Relaxed structures from a DFT study of these cases:
- interstitial C in TaB2 (P6/mmm)
- a neutral B vacancy in TaB2 (P6/mmm)
- C trapped at a vacancy of B in TaB2 (P6/mmm)
- a neutral Ta vacancy in TaB2 (P6/mmm)
- C trapped at a vacancy of Ta in TaB2 (P6/mmm)
- C migration by the interstitial mechanism in TaB2 (P6/mmm)

They can include metastable forms, forms that only their symmetry keeps from distorting, and reference structures, such as a clean host or a free molecule. Many lattices were held, and may come from another functional. Learned potentials proposed many of the starting structures, and made any amorphous part.

A supercell (128 B, 1 C and 64 Ta atoms), relaxed in r2SCAN:
193
Lattice="6.1875 -10.7171 0 -6.1875 -10.7171 0 0 0 -13.2325" pbc="T T T"
Ta 1.534 -18.77 -13.171
Ta 3.08 -16.095 -13.223
Ta 1.553 -13.398 -13.214
Ta -6.176 -10.704 -13.176
Ta -0.007 -5.355 -13.214
Ta -1.534 -2.659 -13.223
B -0.46 -19.388 -11.578
B -0.136 -17.74 -11.579
B 1.511 -16.988 -11.579
B -1.619 -16.909 -11.578
B -1.559 -15.161 -11.578
B 1.542 -15.187 -11.578
B -3.081 -14.31 -11.578
B -0.001 -14.291 -11.578
B 3.097 -14.289 -11.579
B -3.022 -12.562 -11.578
B 0.01 -12.505 -11.578
B 3.097 -12.49 -11.578
B -4.503 -11.729 -11.579
B -1.521 -11.627 -11.579
B 1.552 -11.604 -11.578
B 4.633 -11.567 -11.579
B -4.181 -10.08 -11.577
B -1.462 -9.853 -11.578
B 1.527 -9.822 -11.578
B 4.462 -9.77 -11.578
C -5.417 -9.381 -11.581
B -2.915 -8.982 -11.579
B 0.019 -8.931 -11.578
B 3.008 -8.9 -11.578
B -3.086 -7.186 -11.579
B -0.005 -7.149 -11.578
B 3.067 -7.126 -11.579
B -1.55 -6.263 -11.578
B 1.536 -6.249 -11.578
B -1.551 -4.465 -11.579
B 1.548 -4.463 -11.578
B 0.005 -3.566 -11.579
B 0.036 -1.765 -11.579
Ta 1.533 -18.771 -9.99
Ta -6.175 -10.703 -9.984
Ta 3.08 -16.095 -9.934
Ta -0.012 -16.05 -9.92
Ta -1.527 -13.408 -9.892
Ta 1.554 -13.399 -9.944
Ta 0.018 -10.726 -9.904
Ta 3.067 -10.72 -9.899
Ta -1.521 -8.033 -9.898
Ta 1.528 -8.027 -9.903
Ta -0.007 -5.355 -9.943
Ta 3.073 -5.346 -9.893
Ta -1.534 -2.659 -9.934
Ta 1.559 -2.704 -9.922
Ta -3.023 -10.762 -9.779
Ta 4.569 -7.992 -9.778
B 0.004 -19.648 -8.291
B 0.013 -17.858 -8.278
B 1.547 -16.976 -8.274
B -1.544 -15.177 -8.255
B 1.551 -15.186 -8.267
B -3.097 -14.294 -8.255
B 3.095 -14.293 -8.273
B 0.021 -12.515 -8.253
B 3.1 -12.506 -8.268
B -4.653 -11.613 -8.277
B 1.554 -11.621 -8.25
B 4.651 -11.611 -8.275
B -4.644 -9.822 -8.291
B 1.541 -9.826 -8.254
B 4.648 -9.833 -8.28
B -3.102 -8.921 -8.28
B 0.005 -8.928 -8.254
B -3.105 -7.143 -8.275
B -1.554 -6.248 -8.268
B 1.526 -6.239 -8.253
B -1.549 -4.461 -8.273
B -0.004 -3.568 -8.267
B -0.001 -1.778 -8.274
B -1.554 -16.946 -8.24
B 0.013 -14.295 -8.249
B -3.087 -12.524 -8.24
B -1.512 -11.63 -8.228
B -1.523 -9.821 -8.242
B 3.069 -8.932 -8.242
B -0.007 -7.133 -8.25
B 3.058 -7.123 -8.228
B 1.534 -4.459 -8.249
Ta -3.09 -10.718 -6.661
Ta 4.637 -8.035 -6.661
Ta 0.003 -16.078 -6.598
Ta -1.541 -13.405 -6.61
Ta 1.556 -13.403 -6.584
Ta 4.637 -13.397 -6.598
Ta 0.011 -10.718 -6.599
Ta 3.099 -10.72 -6.623
Ta 6.184 -10.72 -6.588
Ta -4.638 -8.034 -6.587
Ta -1.552 -8.034 -6.623
Ta 1.536 -8.036 -6.6
Ta -3.09 -5.356 -6.598
Ta -0.01 -5.351 -6.584
Ta 3.088 -5.348 -6.61
Ta 1.543 -2.675 -6.597
B -0.01 -19.643 -4.962
B -0.011 -17.867 -4.962
B -1.552 -16.98 -4.962
B 1.546 -16.974 -4.962
B -1.547 -15.186 -4.962
B 1.549 -15.185 -4.962
B -3.093 -14.284 -4.962
B 0.002 -14.295 -4.962
B 3.099 -14.291 -4.962
B -3.089 -12.491 -4.962
B 0.001 -12.503 -4.962
B 3.097 -12.497 -4.962
B -4.631 -11.603 -4.962
B -1.55 -11.608 -4.962
B 1.557 -11.606 -4.962
B 4.638 -11.603 -4.962
B -4.631 -9.828 -4.962
B -1.555 -9.832 -4.962
B 1.554 -9.819 -4.962
B 4.637 -9.811 -4.962
B -3.09 -8.943 -4.962
B -0.008 -8.934 -4.962
B 3.102 -8.921 -4.962
B -3.091 -7.15 -4.962
B -0.01 -7.147 -4.962
B 3.097 -7.146 -4.962
B -1.551 -6.257 -4.962
B 1.545 -6.251 -4.962
B -1.552 -4.462 -4.962
B 1.545 -4.459 -4.962
B -0.003 -3.568 -4.962
B 0.001 -1.78 -4.962
Ta 0.004 -16.078 -3.326
Ta -1.541 -13.406 -3.314
Ta 1.556 -13.403 -3.341
Ta 4.637 -13.398 -3.327
Ta -3.09 -10.719 -3.263
Ta 0.011 -10.718 -3.325
Ta 3.099 -10.72 -3.301
Ta 6.184 -10.72 -3.336
Ta -4.638 -8.034 -3.338
Ta -1.552 -8.033 -3.301
Ta 1.536 -8.036 -3.325
Ta 4.637 -8.035 -3.262
Ta -3.09 -5.356 -3.327
Ta -0.01 -5.351 -3.34
Ta 3.088 -5.348 -3.315
Ta 1.543 -2.675 -3.328
B 1.547 -16.976 -1.651
B -1.554 -16.946 -1.684
B -1.544 -15.177 -1.669
B 1.551 -15.185 -1.658
B -3.097 -14.294 -1.669
B 0.013 -14.295 -1.675
B 3.095 -14.293 -1.652
B -3.087 -12.525 -1.684
B 0.021 -12.515 -1.671
B 3.1 -12.506 -1.657
B -1.512 -11.63 -1.696
B 1.554 -11.621 -1.674
B -1.523 -9.821 -1.681
B 1.541 -9.826 -1.67
B 0.005 -8.928 -1.67
B 3.069 -8.932 -1.682
B -0.007 -7.133 -1.674
B 3.058 -7.123 -1.696
B -1.554 -6.248 -1.657
B 1.526 -6.239 -1.671
B -1.549 -4.461 -1.652
B 1.534 -4.459 -1.675
B -0.004 -3.568 -1.657
B -0.001 -1.779 -1.651
B 0.004 -19.648 -1.633
B 0.013 -17.858 -1.647
B -4.653 -11.614 -1.647
B 4.651 -11.611 -1.649
B -4.644 -9.822 -1.634
B 4.647 -9.833 -1.645
B -3.101 -8.921 -1.644
B -3.105 -7.143 -1.649
Ta -3.024 -10.761 -0.145
Ta 4.57 -7.992 -0.146
Ta -0.012 -16.05 -0.004
Ta -1.527 -13.408 -0.032
Ta 0.018 -10.726 -0.02
Ta 3.067 -10.72 -0.025
Ta -1.521 -8.033 -0.026
Ta 1.528 -8.027 -0.021
Ta 3.073 -5.346 -0.031
Ta 1.558 -2.704 -0.003

A supercell (128 B, 1 C and 64 Ta atoms), relaxed in r2SCAN:
193
Lattice="6.1875 -10.7171 0 -6.1875 -10.7171 0 0 0 -13.2325" pbc="T T T"
Ta -1.53 -18.782 -13.222
Ta 0.003 -16.109 -13.224
Ta 1.546 -13.41 -13.225
Ta -1.565 -8.065 -13.222
Ta 1.546 -8.059 -13.226
Ta -3.098 -5.391 -13.224
Ta -0.006 -5.379 -13.212
Ta 3.099 -5.378 -13.212
Ta -4.641 -8.219 -13.073
C -4.641 -10.226 -12.527
B -1.554 -16.956 -11.565
B 1.546 -16.978 -11.564
B -1.549 -15.164 -11.573
B 1.546 -15.177 -11.571
B -3.097 -14.263 -11.595
B -0.005 -14.284 -11.583
B 3.098 -14.284 -11.583
B -3.105 -12.455 -11.604
B -0.012 -12.49 -11.584
B 3.104 -12.49 -11.584
B -1.573 -11.586 -11.598
B 1.546 -11.602 -11.592
B 4.665 -11.586 -11.598
B -4.641 -11.497 -11.638
B -1.59 -9.821 -11.577
B 1.546 -9.827 -11.582
B 4.682 -9.821 -11.576
B -0.013 -8.935 -11.565
B 3.106 -8.935 -11.565
B -0.006 -7.15 -11.569
B 3.099 -7.15 -11.569
B 1.546 -6.255 -11.581
B -1.541 -6.239 -11.565
B -1.546 -4.447 -11.573
B 1.546 -4.449 -11.584
B 0.002 -3.546 -11.595
B 0.01 -1.737 -11.604
B -0.021 -17.832 -11.519
B -3.074 -7.115 -11.519
B -0.051 -19.564 -11.362
B -3.045 -8.847 -11.362
B -4.642 -9.638 -11.153
Ta -1.567 -18.704 -9.851
Ta -3.1 -16.044 -9.943
Ta -0.009 -16.032 -9.901
Ta 3.102 -16.033 -9.901
Ta -4.641 -13.372 -9.942
Ta -1.557 -13.354 -9.924
Ta 1.546 -13.371 -9.943
Ta 4.65 -13.354 -9.923
Ta 0.005 -10.704 -9.926
Ta 3.087 -10.704 -9.926
Ta -1.528 -7.987 -9.851
Ta 1.546 -8.017 -9.914
Ta 0.005 -5.327 -9.943
Ta -0.022 -21.389 -9.774
Ta 1.546 -18.616 -9.779
Ta -3.073 -10.672 -9.774
B -1.564 -16.937 -8.254
B -1.555 -15.161 -8.266
B 1.546 -15.148 -8.262
B -3.097 -14.281 -8.276
B -0.002 -14.268 -8.267
B 3.095 -14.268 -8.267
B -3.091 -12.506 -8.262
B 0.007 -12.491 -8.273
B 3.086 -12.491 -8.273
B -4.641 -11.606 -8.256
B -1.529 -11.605 -8.25
B 1.546 -11.601 -8.267
B 4.621 -11.605 -8.25
B 1.546 -9.813 -8.275
B 0.015 -8.912 -8.258
B 3.078 -8.912 -8.258
B -1.531 -6.22 -8.254
B 1.546 -6.226 -8.268
B -1.54 -4.444 -8.266
B 1.546 -4.44 -8.281
B 0.002 -3.564 -8.276
B -0.004 -1.789 -8.262
B -0.006 -19.605 -8.22
B -0.014 -17.814 -8.225
B 1.546 -16.914 -8.217
B -4.641 -9.788 -8.205
B -1.528 -9.802 -8.248
B 4.62 -9.802 -8.248
B -3.089 -8.888 -8.22
B -3.081 -7.097 -8.225
B 0.019 -7.114 -8.248
B 3.074 -7.114 -8.248
Ta 1.546 -18.734 -6.579
Ta 0.003 -16.057 -6.598
Ta 3.09 -16.057 -6.598
Ta -4.641 -13.392 -6.609
Ta -1.544 -13.392 -6.624
Ta 1.546 -13.388 -6.605
Ta 4.636 -13.392 -6.625
Ta -3.089 -10.709 -6.644
Ta 0.004 -10.709 -6.618
Ta 3.088 -10.709 -6.618
Ta 6.181 -10.709 -6.645
Ta -1.536 -8.018 -6.614
Ta 1.546 -8.031 -6.597
Ta 4.629 -8.018 -6.614
Ta 0.006 -5.344 -6.596
Ta 3.086 -5.344 -6.596
B -0.007 -19.657 -4.966
B -0.007 -17.863 -4.959
B -1.548 -16.973 -4.962
B 1.546 -16.965 -4.958
B -1.543 -15.19 -4.965
B 1.546 -15.186 -4.958
B -3.088 -14.294 -4.972
B 0.001 -14.298 -4.97
B 3.092 -14.298 -4.97
B -3.09 -12.503 -4.98
B 0 -12.508 -4.976
B 3.093 -12.508 -4.976
B -4.641 -11.608 -4.98
B -1.545 -11.615 -4.987
B 1.546 -11.611 -4.98
B 4.637 -11.615 -4.987
B -4.641 -9.834 -4.978
B -1.547 -9.828 -4.977
B 1.546 -9.819 -4.978
B 4.64 -9.828 -4.977
B -3.088 -8.94 -4.966
B -0.002 -8.93 -4.963
B 3.094 -8.93 -4.963
B -3.088 -7.146 -4.959
B -0.002 -7.148 -4.959
B 3.094 -7.148 -4.959
B -1.547 -6.256 -4.962
B 1.546 -6.257 -4.961
B -1.552 -4.473 -4.965
B 1.546 -4.47 -4.964
B -0.007 -3.577 -4.972
B -0.005 -1.786 -4.98
Ta 0.016 -10.731 -3.35
Ta 3.077 -10.731 -3.35
Ta -4.641 -8.046 -3.351
Ta 1.546 -2.703 -3.357
Ta 0.002 -16.101 -3.307
Ta -1.537 -13.43 -3.339
Ta 1.546 -13.424 -3.337
Ta -3.075 -10.742 -3.326
Ta 6.168 -10.742 -3.327
Ta -1.534 -8.046 -3.312
Ta 1.546 -8.05 -3.322
Ta 4.627 -8.046 -3.312
Ta -3.097 -5.384 -3.307
Ta -0.003 -5.377 -3.33
Ta 3.096 -5.377 -3.33
Ta -1.558 -2.712 -3.339
B -1.479 -11.667 -1.77
B 4.572 -11.666 -1.769
B -4.641 -9.855 -1.782
B 0.009 -19.67 -1.663
B -1.539 -15.212 -1.66
B 1.546 -15.21 -1.653
B -3.086 -14.331 -1.682
B 0.013 -14.322 -1.672
B 3.079 -14.322 -1.672
B -3.07 -12.56 -1.724
B 0.03 -12.535 -1.687
B 3.063 -12.535 -1.686
B -4.641 -11.664 -1.719
B 1.546 -11.625 -1.674
B -1.512 -9.842 -1.707
B 1.546 -9.836 -1.668
B 4.605 -9.842 -1.707
B -3.104 -8.953 -1.663
B 0.009 -8.94 -1.66
B 3.084 -8.94 -1.66
B 1.546 -6.266 -1.651
B -1.556 -4.495 -1.66
B 1.546 -4.491 -1.662
B -0.008 -3.613 -1.682
B -0.025 -1.842 -1.724
B 0.02 -17.897 -1.634
B -1.537 -16.995 -1.649
B 1.546 -17.015 -1.626
B -3.114 -7.18 -1.634
B -0.003 -7.157 -1.647
B 3.096 -7.157 -1.647
B -1.558 -6.278 -1.649
Ta -2.957 -10.852 -0.251
Ta 6.05 -10.852 -0.249
Ta -1.526 -13.435 -0.045
Ta -0.006 -10.736 -0.019
Ta 3.098 -10.736 -0.019
Ta -1.568 -2.717 -0.044
Ta 1.546 -2.738 -0.037

A supercell (127 B, 1 C and 64 Ta atoms), relaxed in r2SCAN:
192
Lattice="6.1875 -10.7171 0 -6.1875 -10.7171 0 0 0 -13.2325" pbc="T T T"
Ta 0 -16.076 -13.208
Ta 0 -10.722 -13.223
Ta 0 -21.407 -13.118
Ta -4.619 -13.413 -13.122
Ta 4.617 -13.413 -13.123
B 0 -19.637 -11.569
B 0 -17.862 -11.579
B -1.554 -16.974 -11.584
B 1.553 -16.974 -11.584
B -1.551 -15.184 -11.579
B 1.55 -15.184 -11.579
B -3.088 -14.297 -11.569
B -0.001 -14.288 -11.582
B 3.088 -14.297 -11.569
B -3.083 -12.498 -11.565
B 0 -12.504 -11.578
B 3.082 -12.498 -11.565
B -4.625 -11.6 -11.557
B -1.55 -11.608 -11.577
B 1.549 -11.609 -11.577
B 4.624 -11.6 -11.557
B -4.63 -9.81 -11.563
B -1.556 -9.824 -11.588
B 1.555 -9.824 -11.588
B 4.629 -9.811 -11.563
B -3.094 -8.928 -11.577
B 0 -8.931 -11.584
B 3.093 -8.928 -11.577
B -3.096 -7.142 -11.578
B -0.001 -7.138 -11.59
B 3.095 -7.142 -11.578
B -1.55 -6.256 -11.578
B 1.55 -6.256 -11.577
B -1.552 -4.481 -11.565
B 1.552 -4.481 -11.565
B 0 -3.593 -11.556
B 0 -1.785 -11.576
Ta 0 -21.428 -9.96
Ta -4.639 -13.397 -9.953
Ta 4.638 -13.397 -9.954
Ta -1.546 -18.745 -9.899
Ta 1.545 -18.745 -9.899
Ta 0 -16.075 -9.945
Ta -1.544 -13.397 -9.916
Ta 1.543 -13.397 -9.917
Ta -3.09 -10.713 -9.894
Ta 0 -10.715 -9.942
Ta 3.088 -10.713 -9.894
Ta -1.541 -8.041 -9.92
Ta 1.541 -8.041 -9.921
Ta -3.097 -5.363 -9.895
Ta -0.001 -5.367 -9.904
Ta 3.096 -5.363 -9.895
B 0 -19.658 -8.27
B 0 -17.857 -8.27
B -1.542 -16.964 -8.27
B 1.541 -16.964 -8.27
B -1.542 -15.179 -8.27
B 1.541 -15.179 -8.27
B -3.099 -14.283 -8.27
B -0.001 -14.289 -8.27
B 3.098 -14.283 -8.27
B -3.099 -12.506 -8.27
B 0 -12.501 -8.27
B 3.098 -12.506 -8.27
B -4.649 -11.616 -8.27
B -1.541 -11.61 -8.27
B 1.54 -11.61 -8.27
B 4.649 -11.616 -8.27
B -4.65 -9.83 -8.27
B -1.54 -9.824 -8.27
B 1.539 -9.824 -8.27
B 4.649 -9.83 -8.27
B -3.091 -8.933 -8.27
B 0 -8.935 -8.27
B 3.09 -8.933 -8.27
B -3.092 -7.146 -8.27
B 0 -7.149 -8.27
B 3.091 -7.146 -8.27
B -1.546 -6.254 -8.27
B 1.545 -6.255 -8.27
B -1.546 -4.454 -8.27
B 1.545 -4.454 -8.27
B 0 -3.563 -8.27
B 0 -1.787 -8.27
Ta -0.001 -21.429 -6.58
Ta -1.546 -18.745 -6.641
Ta 1.545 -18.746 -6.64
Ta -0.001 -16.075 -6.595
Ta -1.544 -13.398 -6.624
Ta 1.543 -13.397 -6.624
Ta 4.638 -13.397 -6.588
Ta -3.09 -10.713 -6.646
Ta -0.001 -10.715 -6.598
Ta 3.089 -10.714 -6.646
Ta -1.542 -8.041 -6.62
Ta 1.541 -8.041 -6.619
Ta -3.097 -5.363 -6.646
Ta -0.001 -5.367 -6.636
Ta 3.095 -5.363 -6.646
Ta 1.548 -2.68 -6.587
B -0.001 -19.637 -4.971
B -0.001 -17.862 -4.96
B -1.554 -16.974 -4.956
B 1.553 -16.974 -4.956
B -1.551 -15.184 -4.961
B 1.549 -15.184 -4.961
B -3.088 -14.297 -4.971
B -0.001 -14.288 -4.958
B 3.087 -14.297 -4.972
B -3.084 -12.498 -4.975
B -0.001 -12.504 -4.962
B 3.082 -12.498 -4.975
B -4.625 -11.6 -4.983
B -1.55 -11.609 -4.963
B 1.549 -11.609 -4.963
B 4.624 -11.6 -4.983
B -4.63 -9.811 -4.976
B -1.556 -9.824 -4.952
B 1.555 -9.824 -4.952
B 4.629 -9.811 -4.976
B -3.094 -8.928 -4.963
B -0.001 -8.931 -4.956
B 3.093 -8.928 -4.962
B -3.096 -7.142 -4.962
B -0.001 -7.138 -4.951
B 3.095 -7.142 -4.962
B -1.551 -6.256 -4.963
B 1.549 -6.256 -4.963
B -1.553 -4.481 -4.976
B 1.551 -4.481 -4.975
B -0.001 -3.593 -4.984
B -0.001 -1.786 -4.966
Ta -0.001 -21.408 -3.423
Ta -4.619 -13.413 -3.418
Ta 4.618 -13.413 -3.418
Ta -0.001 -16.076 -3.332
Ta -1.552 -13.394 -3.297
Ta 1.55 -13.394 -3.297
Ta -3.103 -10.723 -3.288
Ta 0 -10.722 -3.318
Ta 3.101 -10.723 -3.288
Ta -4.643 -8.045 -3.28
Ta -1.55 -8.035 -3.297
Ta 1.549 -8.035 -3.297
Ta 4.641 -8.045 -3.279
Ta -3.09 -5.356 -3.274
Ta 3.089 -5.356 -3.274
Ta 0 -5.349 -3.296
B -0.001 -19.676 -1.653
B 0 -17.863 -1.653
B -1.545 -16.968 -1.654
B 1.544 -16.968 -1.654
B -1.548 -15.177 -1.654
B 1.547 -15.177 -1.654
B -3.113 -14.275 -1.653
B 0 -14.288 -1.654
B 3.112 -14.275 -1.654
B -3.144 -12.509 -1.654
B 0 -12.504 -1.654
B 3.144 -12.508 -1.654
B -4.729 -11.66 -1.653
B 4.728 -11.66 -1.654
B -1.563 -11.615 -1.654
B 1.562 -11.615 -1.654
B -4.675 -9.868 -1.654
B 4.674 -9.868 -1.654
B -1.549 -9.83 -1.654
B 1.547 -9.83 -1.654
B -3.105 -8.95 -1.654
B 0 -8.935 -1.654
B 3.104 -8.95 -1.654
B -3.095 -7.144 -1.654
B 0 -7.138 -1.654
B 3.094 -7.144 -1.654
B -1.538 -6.234 -1.654
B 1.537 -6.234 -1.654
B -1.524 -4.41 -1.654
B 1.524 -4.41 -1.654
B 0 -3.468 -1.653
C 0 -1.779 -1.657
Ta -1.551 -13.394 -0.011
Ta 1.55 -13.394 -0.01
Ta -3.103 -10.723 -0.019
Ta 3.101 -10.723 -0.02
Ta -4.642 -8.044 -0.027
Ta -1.55 -8.035 -0.011
Ta 1.549 -8.035 -0.01
Ta 4.641 -8.044 -0.028
Ta -3.089 -5.356 -0.033
Ta 3.089 -5.356 -0.033
Ta -0.001 -5.35 -0.011

A supercell (128 B, 1 C and 63 Ta atoms), relaxed in r2SCAN:
192
Lattice="6.1875 -10.7171 0 -6.1875 -10.7171 0 0 0 -13.2325" pbc="T T T"
Ta 0 -16.085 -13.227
Ta -1.545 -13.4 -13.221
Ta -3.053 -10.693 -13.218
Ta 0 -10.726 -13.23
Ta -4.643 -8.053 -13.221
Ta -3.092 -5.379 -13.224
Ta -4.547 -13.499 -13.15
B 0.031 -1.143 -12.128
B 0.006 -19.68 -11.625
B 0.005 -17.881 -11.576
B -1.54 -16.982 -11.573
B 1.55 -16.972 -11.573
B -1.537 -15.195 -11.569
B 1.555 -15.187 -11.577
B 0.011 -14.295 -11.581
B 3.109 -14.288 -11.578
B -3.081 -12.501 -11.552
B 0.009 -12.508 -11.574
B 3.11 -12.507 -11.582
B -1.537 -11.611 -11.565
B 1.555 -11.613 -11.578
B 4.62 -11.579 -11.569
B -4.628 -9.815 -11.616
B -1.539 -9.824 -11.562
B 1.553 -9.827 -11.574
B 4.65 -9.816 -11.623
B -3.084 -8.922 -11.562
B 0.006 -8.935 -11.575
B 3.098 -8.932 -11.573
B 3.098 -7.154 -11.57
B -3.084 -7.143 -11.571
B 0.005 -7.146 -11.577
B -1.54 -6.254 -11.577
B 1.554 -6.272 -11.568
B -1.529 -4.455 -11.584
B -3.082 -14.306 -11.543
B -4.568 -11.563 -11.486
B 1.556 -4.493 -11.547
B 0.016 -3.601 -11.548
Ta 0.006 -0.012 -9.955
Ta -1.548 -18.75 -9.918
Ta 0.006 -16.088 -9.93
Ta -1.533 -13.4 -9.923
Ta 1.549 -13.396 -9.93
Ta -3.079 -10.717 -9.89
Ta 0.005 -10.72 -9.916
Ta 3.095 -10.718 -9.92
Ta -4.628 -8.027 -9.922
Ta -1.542 -8.046 -9.914
Ta 1.553 -8.049 -9.915
Ta -3.086 -5.363 -9.929
Ta 0.006 -5.376 -9.898
Ta 3.101 -5.372 -9.907
Ta -1.548 -2.699 -9.899
Ta 1.55 -2.696 -9.894
B 0.001 -19.653 -8.281
B 0.002 -17.862 -8.277
B -1.544 -16.971 -8.269
B 1.549 -16.969 -8.272
B -1.546 -15.182 -8.269
B 1.55 -15.181 -8.276
B -3.101 -14.285 -8.278
B 0.003 -14.291 -8.27
B 3.104 -14.285 -8.286
B -3.091 -12.498 -8.264
B 0.001 -12.502 -8.269
B 3.092 -12.496 -8.271
B -4.641 -11.61 -8.264
B -1.542 -11.61 -8.264
B 1.546 -11.609 -8.268
B 4.642 -11.608 -8.276
B -4.642 -9.824 -8.276
B -1.54 -9.818 -8.256
B 1.546 -9.821 -8.266
B 4.643 -9.827 -8.277
B -3.092 -8.927 -8.268
B 0.003 -8.93 -8.264
B 3.094 -8.934 -8.275
B -3.094 -7.143 -8.27
B 0 -7.146 -8.259
B 3.095 -7.147 -8.268
B -1.547 -6.256 -8.269
B 1.548 -6.256 -8.268
B -1.544 -4.472 -8.269
B 1.545 -4.469 -8.258
B 0.002 -3.576 -8.273
B 0.001 -1.784 -8.299
Ta -0.003 -21.425 -6.615
Ta -1.551 -18.745 -6.624
Ta 1.543 -18.742 -6.612
Ta -0.003 -16.07 -6.613
Ta 3.09 -16.071 -6.623
Ta -1.548 -13.395 -6.61
Ta 1.542 -13.394 -6.62
Ta -3.1 -10.712 -6.622
Ta -0.007 -10.717 -6.607
Ta 3.09 -10.712 -6.62
Ta -1.548 -8.031 -6.616
Ta 1.542 -8.031 -6.62
Ta -0.004 -5.354 -6.624
Ta 3.089 -5.354 -6.624
Ta -1.547 -2.679 -6.629
Ta 1.543 -2.676 -6.612
B -0.006 -19.637 -4.977
B -0.006 -17.854 -4.963
B -1.554 -16.965 -4.967
B 1.542 -16.964 -4.968
B -1.558 -15.18 -4.958
B 1.542 -15.178 -4.964
B -3.105 -14.287 -4.958
B -0.01 -14.29 -4.964
B 3.087 -14.29 -4.973
B -3.102 -12.499 -4.957
B -0.011 -12.502 -4.966
B 3.081 -12.5 -4.973
B -1.555 -11.612 -4.967
B 1.534 -11.609 -4.971
B 4.627 -11.608 -4.975
B -4.642 -9.813 -4.969
B -1.563 -9.823 -4.952
B 1.53 -9.812 -4.976
B 4.63 -9.814 -4.974
B -3.099 -8.921 -4.967
B -0.01 -8.925 -4.964
B 3.085 -8.92 -4.968
B -3.098 -7.136 -4.965
B -0.005 -7.137 -4.966
B 3.087 -7.134 -4.962
B -1.55 -6.247 -4.96
B 1.543 -6.243 -4.958
B -1.552 -4.464 -4.969
B -0.009 -3.567 -4.955
B -0.01 -1.784 -4.968
B -4.646 -11.606 -4.944
B 1.538 -4.454 -4.948
Ta 6.168 -10.689 -3.366
Ta 1.548 -18.75 -3.326
Ta -0.005 -16.083 -3.31
Ta 3.087 -16.069 -3.311
Ta -1.561 -13.394 -3.31
Ta 1.526 -13.398 -3.312
Ta 4.604 -13.394 -3.327
Ta -3.08 -10.712 -3.326
Ta -0.009 -10.714 -3.321
Ta 3.055 -10.712 -3.349
Ta -1.554 -8.026 -3.304
Ta 1.542 -8.03 -3.31
Ta 4.626 -8.025 -3.317
Ta -0.009 -5.359 -3.304
Ta 3.083 -5.344 -3.295
Ta 1.525 -2.643 -3.273
B 0 -17.876 -1.662
B -1.543 -16.975 -1.662
B 1.544 -16.974 -1.658
B -1.548 -15.183 -1.651
B 1.545 -15.184 -1.652
B -0.005 -14.292 -1.651
B 3.095 -14.285 -1.651
B -0.014 -12.504 -1.656
B 3.061 -12.487 -1.676
B -1.568 -11.611 -1.654
B 1.524 -11.607 -1.669
B 4.546 -11.561 -1.744
B -1.549 -9.823 -1.669
B 1.538 -9.823 -1.667
B -3.105 -8.938 -1.653
B -0.003 -8.933 -1.655
B 3.098 -8.937 -1.666
B 3.094 -7.152 -1.664
B -3.097 -7.147 -1.661
B -0.001 -7.148 -1.652
B 1.549 -6.257 -1.651
B -1.551 -4.473 -1.657
B -0.009 -3.586 -1.68
B -0.118 -1.744 -1.733
B -0.004 -19.677 -1.616
B -3.099 -14.287 -1.631
B -3.138 -12.48 -1.637
B -4.664 -9.811 -1.64
B 4.655 -9.835 -1.632
B -1.551 -6.257 -1.648
B 1.549 -4.467 -1.645
B -4.793 -11.537 -1.425
C 0.278 -1.173 -0.333
Ta 1.568 -13.397 -0.003
Ta 3.089 -10.713 -0.012
Ta 4.653 -8.068 -0.007
Ta -1.543 -8.044 0.001
Ta 1.545 -8.047 -0.003
Ta 0.009 -5.357 -0.006
Ta 3.119 -5.424 -0.002
Ta -1.518 -2.655 -0.019
